Calculated properties

DFT-PBEsol predicts that LaPd2Ga3 (P6/mmm) has a total magnetic moment per atom of 0.00 μB/atom.